Calculated properties

formula, symmetry, method, largest atom-resolved magnetic moment [Bohr magnetons], saturation magnetization [T], magnitude of the spin polarization at the Fermi level [%], FM stabilisation energy against the most favourable competing order [meV per magnetic atom]
Zr3MnRuAlO, F-43m, DFT (r2SCAN), 3.36, 0.00, 0.00, -51